First-principles data

(1 1 0)-oriented cubic VRhSb surface (F-43m, No. 216), 10.6 Å film by DFT (PBEsol) → surface energy 1.40 J/m2
trigonal Mg₃Y₃PdGa₂ (P31m, No. 157), neutral palladium-on-magnesium antisite defect, 27-atom cell, from the pure elements by PET-OMat-S (machine-learned potential) → defect formation energy -0.56 eV
monoclinic Mg₂YCu₉ (C2/m, No. 12), neutral copper-on-magnesium antisite defect, 36-atom cell by DFT (r2SCAN) → mean outward shift of the defect site's first shell of neighbours -0.035 Å, largest shift of a host atom 0.108 Å
rhombohedral Mg₄Zn₃ (R-3, No. 148), lithium on the magnesium site (next to 8 Mg and 6 Zn), 1 in 16 by r2SCAN+rVV10+SOC → substitution energy -0.46 eV
(1 0 0)-oriented tetragonal Zr₄NiGa surface (I422, No. 97), 10.0 Å film by hybrid DFT (HSE06) → work function 3.05 eV
tetragonal MgIn₄Ga₄ (I4/mmm, No. 139) by hybrid DFT (HSE06) → calculated band gap 0.00 eV
Nb3Rh7 (C2/m) by DFT (r2SCAN) → density of states within about 0.2 eV of the Fermi level 0.684 states/eV per atom
monoclinic ordered ZrS₀.₅SeTe₀.₅ (Cm, No. 8), two-dimensional crystal, 1 layer by r2SCAN+D3(BJ) (remark: doubtful) → electron affinity 5.13 eV
orthorhombic Ca₂HgO₃ (Immm, No. 71) by MACE-MPA-0 (machine-learned potential) → volume 14.4 Å³/atom
hexagonal SrIrZn₂ (P6₃/mmc, No. 194) by optPBE-vdW → density of states within about 0.4 eV of the Fermi level 0.521 states/eV per atom
(11-20)-oriented rhombohedral ordered Cd₀.₈Zn₀.₂Se surface (R3m, No. 160), 4.2 Å film by DFT (r2SCAN) → ionization energy 6.02 eV
orthorhombic Ca₂Zn₃ (Immm, No. 71), aluminum on the zinc site (site 1 of 2), 4.76% Al by HISS → density of states within about 0.4 eV of the Fermi level 0.421 states/eV per atom
Au3Ag12Cu (P4/mmm), Ni substituting for Au (site 1 of 2), 1 in 6 by DFT (r2SCAN) → lattice constant a 4.082 Å, lattice constant c 16.09 Å, mean distance from the doped site to its 12 nearest neighbours 2.841 Å, change in volume per atom -1.340 %
monoclinic V₂MoS₆ (C2/m, No. 12), two-dimensional crystal, 1 layer by vdW-DF2 (remark: doubtful: it includes the strain energy of another functional's geometry) → energy of formation -0.84 eV/atom
(1 1 0)-oriented tetragonal TaAu₅ surface (P4/mmm, No. 123), 4.1 Å film by DFT (PBEsol) → surface energy 1.51 J/m2
rhombohedral ordered ZnS₀.₅Te₀.₅ (R3m, No. 160), neutral sulfur-on-tellurium antisite defect, 28-atom cell by DFT (r2SCAN) → mean outward shift of the defect site's first shell of neighbours -0.218 Å, largest shift of a host atom 0.226 Å
tetragonal CaMgYZn (P4mm, No. 99) by DFT (r2SCAN) → density of states within about 0.2 eV of the Fermi level 0.755 states/eV per atom, mean Fermi velocity 3.283 10⁵ m/s
(1 0 0)-oriented tetragonal ordered InP₀.₂As₀.₄Sb₀.₄ surface (I-4m2, No. 119), 4.4 Å film by DFT (r2SCAN) → calculated band gap 1.11 eV
(1 0 0)-oriented tetragonal ordered Zr₀.₇₅Ti₀.₂₅N surface (I4/mmm, No. 139), 4.5 Å film by DFT (r2SCAN) → work function 2.51 eV
(0 0 1)-oriented monoclinic silver antimony sulfide surface (P2/c, No. 13), 16.2 Å film by HSEsol → calculated band gap 1.45 eV; vs experiment: bulk AgSbS2 (phase not stated): band gap = 1.72 eV
rhombohedral YSc₂GaN₄ (R3m, No. 160), neutral yttrium-on-gallium antisite defect (site 2 of 2), 48-atom cell, from the pure elements by hybrid DFT (HSE06) → defect formation energy -2.92 eV
cubic double perovskite strontium chromium rhenium oxide by DFT (PBEsol) (remark: doubtful) → density of states within about 0.4 eV of the Fermi level 0.254 states/eV per atom, spin polarisation near the Fermi level -62.85 %, largest spin moment on one atom 2.193 μB
triclinic SbBrCl₃ (P1, No. 1), neutral chlorine monovacancy (site 4 of 6), 30-atom cell by RS-DDH (remark: doubtful) → calculated widest gap near the Fermi level 2.034 eV
tetragonal MgIr₃ (I4/mmm, No. 139), neutral hydrogen in an interstitial position, 32-atom cell, Ir-rich by rMS-RPBEl (remark: doubtful: it includes the strain energy of another functional's geometry) → defect formation energy 0.58 eV